DFT results

mBEEF gives HfCoGe2 [P4/nmm, no. 129] (+1.5% biaxial strain in the (110) plane) a density of states within about 0.2 eV of the Fermi level of 0.414 states/eV per atom.
LDA predicts that ZrNb3C2P2 [P3m1, no. 156] has a density of states within about 0.2 eV of the Fermi level of 0.253 states/eV per atom.
r2SCAN predicts that NiPdZn2As2 [P-4m2] has a density of states within about 0.2 eV of the Fermi level of 0.324 states/eV per atom.
rVV10 gives TiWSe2Te2 [P-6m2, no. 187] a density of states within about 0.2 eV of the Fermi level of 0.412 states/eV per atom.
HSE06 predicts that ZnLaScCd [I-4m2, no. 119] (on the lattice of MgLaScCd) has a density of states within about 0.2 eV of the Fermi level of 0.844 states/eV per atom and a mean Fermi velocity of 3.801 10⁵ m/s.
PBEsol predicts that ytterbium oxyselenide [P-3m1, no. 164] (remark: 4f levels left out) has a density of states within about 0.2 eV of the Fermi level of 3.949 states/eV per atom.
SCAN predicts that TiTaAl2 [Cmmm] has a density of states within about 0.2 eV of the Fermi level of 0.552 states/eV per atom and a mean Fermi velocity of 4.743 10⁵ m/s.
PBEsol+SOC gives Y2Ir2In [Immm, no. 71] a density of states within about 0.2 eV of the Fermi level of 0.697 states/eV per atom.
HSE06 predicts that B2 AuMg (+0.75% biaxial strain in the (001) plane) has a density of states within about 0.2 eV of the Fermi level of 0.248 states/eV per atom and a mean Fermi velocity of 15.39 10⁵ m/s.
rSCAN gives HfV2N [P4/nmm, no. 129] a density of states within about 0.2 eV of the Fermi level of 0.844 states/eV per atom.
r2SCAN gives ZrRhCoAl [F-43m] (remark: not the ground state) a density of states within about 0.2 eV of the Fermi level of 0.302 states/eV per atom, a mean Fermi velocity of 4.519 10⁵ m/s, a spin polarisation near the Fermi level of 99.74 % and a largest spin moment on one atom of 1.258 μB.
vdW-DF3-opt2 gives IrAg2CuAl4 [P3m1, no. 156] a density of states within about 0.2 eV of the Fermi level of 0.232 states/eV per atom.
MS2 gives AlTe [Fm-3m] a density of states within about 0.2 eV of the Fermi level of 0.425 states/eV per atom and a mean Fermi velocity of 10.16 10⁵ m/s.
vdW-DF2 gives Mg2Au3Zn3 [Amm2] a density of states within about 0.2 eV of the Fermi level of 0.227 states/eV per atom.
HSE06 gives TaRh2Ru [P4/mmm, no. 123] (on the lattice of TaRh2Ni) a density of states within about 0.2 eV of the Fermi level of 0.505 states/eV per atom and a mean Fermi velocity of 6.103 10⁵ m/s.
HSE06 predicts that Zr2TiAu [P4/mmm, no. 123] (+0.8% biaxial strain in the (100) plane) has a density of states within about 0.2 eV of the Fermi level of 0.624 states/eV per atom, an energy relative to the unstrained cell of 1.657 meV/atom and a mean in-plane stress, positive in tension of 1.567 GPa.
PBEsol predicts that SrPt2Hg3 [P6/mmm, no. 191] (on the lattice of SrPt2Zn3) has a density of states within about 0.2 eV of the Fermi level of 0.379 states/eV per atom.
r2SCAN predicts that Cu2Ir [Cmcm] has a density of states within about 0.2 eV of the Fermi level of 0.835 states/eV per atom, a Drude plasma energy (mean over directions) of 4.010 eV and a resistivity times mean free path, ρλ (mean over directions) of 10.06 10⁻¹⁶ Ω m².
r2SCAN predicts that Cu2Au2Ag [C2/c, no. 15] (-0.75% biaxial strain in the (001) plane) has a density of states within about 0.2 eV of the Fermi level of 0.253 states/eV per atom, an energy relative to the unstrained cell of 1.004 meV/atom and a mean in-plane stress, positive in tension of -1.555 GPa.
vdW-DF-cx predicts that Au3Ag [Pmm2, no. 25] (at 3 GPa) has a density of states within about 0.2 eV of the Fermi level of 0.333 states/eV per atom and a mean Fermi velocity of 10.08 10⁵ m/s.
OFR2 gives Hf2Nb2In [I4/mmm, no. 139] a density of states within about 0.2 eV of the Fermi level of 0.870 states/eV per atom.
r2SCAN+SOC gives ordered Sn0.5Ge0.5 [P-6m2, no. 187] a density of states within about 0.2 eV of the Fermi level of 0.027 states/eV per atom.
WC predicts that AlB2-type magnesium diboride [P6/mmm, no. 191] has a density of states within about 0.2 eV of the Fermi level of 0.233 states/eV per atom and a mean Fermi velocity of 8.446 10⁵ m/s.
PBEsol gives ZnZr3 [P-6m2, no. 187] a density of states within about 0.2 eV of the Fermi level of 0.916 states/eV per atom, a mean Fermi velocity of 3.360 10⁵ m/s, a Drude plasma energy (mean over directions) of 4.170 eV, a Drude plasma energy (in the basal plane) of 4.540 eV, a Drude plasma energy (along c) of 3.310 eV and a resistivity times mean free path, ρλ (mean over directions) of 12.91 10⁻¹⁶ Ω m².